Simulation summary

PBE+D3(BJ) run on (111)-oriented cubic Ag₂O surface, 11.1 Å thick layer finished: ionization potential (IP) = 4.97 eV
GGA-PBE run on (112̄0)-oriented Al₂As₃In surface in P3m1, 8.2 Å thick layer finished: ionization potential (IP) = 5.21 eV
vdW-DF-cx run on (110)-oriented zinc blende CdS surface in F4̄3m, 8.4 Å thick layer finished: ionization potential (IP) = 6.07 eV; vs measured: CdS (phase not stated): ionisation energy 6.7 eV (single crystal, (110) face, 1x1 surface)
GGA-PBE run on (110)-oriented ordered PbS₀.₅Se₀.₅ surface in P4mm, 15.3 Å thick layer finished: ionization potential (IP) = 4.50 eV
GGA-PBEsol run on GeS, neutral germanium-site vacancy in a sheet, simulation box of 32 atoms finished: ionization potential (IP) = 5.22 eV
GGA-PBE run on (112̄0)-oriented CuPt-type GaAs₀.₅Sb₀.₅ surface, 4.2 Å thick layer finished: ionization potential (IP) = 4.95 eV
GGA-PBE run on (001)-oriented rock salt CsI surface, 15.3 Å thick layer finished: ionization potential (IP) = 5.43 eV; vs measured: CsI (Pm-3m): ionisation energy 6.4 eV (photoemission threshold)
GGA-PBEsol run on (010)-oriented Ge₂Sc₂SeTe₄ surface in Cm, 5.8 Å thick layer finished: ionization potential (IP) = 5.01 eV